Crystal; Symmetry; Case; Functional; Lowest barrier to long-range interstitial H migration with the HSE06 hybrid functional [eV]
MgGeO3; C2/m; ion: H, by: interstitial, directions: 1; a search for hops corrected in HSE06 (with a learned potential, which alone relaxed some or all structures); 0.17
zircon-type ScPO4; -; ion: H, by: interstitial, directions: 1; a search for hops corrected in HSE06 (with a learned potential, which alone relaxed some or all structures); 0.27
Sr6Mn2TiGe3O18; Cmmm; ion: H, by: interstitial, directions: 1; a search for hops corrected in HSE06 (with a learned potential, which alone relaxed some or all structures); 0.3
ramsdellite TiO2; -; ion: H, by: interstitial, directions: 1; HSE06 (on a learned potential's structures, which DFT didn't relax again where its forces were small, with any size correction from that potential's own relaxations, and in HSE06's lattice); 0.97